r²SCAN run on C2/m β-Ga2O3 with 2.5% Sb substitution on the Ga sublattice (9.5×10²⁰ dopants/cm³), ordered neutral dopants, site CN = 6 (O neighbors), undoped-host lattice (r2SCAN), site sym. m, w/o SOC (remark: not checked against measurements) finished: calculated mean energy of the Sb s level in the gap (above the valence band edge) = 2.27 eV, calculated bottom of the Sb s level in the gap (above the valence band edge) = 2.06 eV, calculated top of the Sb s level in the gap (above the valence band edge) = 2.31 eV, filling of the Sb s level in the gap = 100 %, share on Sb of the Sb s level in the gap = 34 %
TASK on r2SCAN geometries run on heavily antimony-doped In2O3 (Ia-3) with 6.25% indium-site substitution (1.9×10²¹ cm⁻³), ordered neutral dopants, site CN = 6 (O neighbors), undoped-host lattice (r2SCAN), w/o SOC (remark: not checked against measurements) finished: calculated mean energy of the Sb s level in the gap (above the valence band edge) = 2.45 eV, calculated bottom of the Sb s level in the gap (above the valence band edge) = 2.06 eV, calculated top of the Sb s level in the gap (above the valence band edge) = 2.60 eV, filling of the Sb s level in the gap = 100 %, share on Sb of the Sb s level in the gap = 32 %
TASK on r2SCAN geometries run on InGaZnO4 (R3m) with Sb on 4% of the Ga sites (4.9×10²⁰ cm⁻³), crystal with Ga and Zn in separate layers, periodic array of neutral dopants, at the undoped r2SCAN lattice, no spin-orbit coupling (remark: not checked against measurements) finished: calculated mean energy of the Sb s level in the gap (above the valence band edge) = 1.97 eV, calculated bottom of the Sb s level in the gap (above the valence band edge) = 1.83 eV, calculated top of the Sb s level in the gap (above the valence band edge) = 2.00 eV, filling of the Sb s level in the gap = 100 %, share on Sb of the Sb s level in the gap = 32 %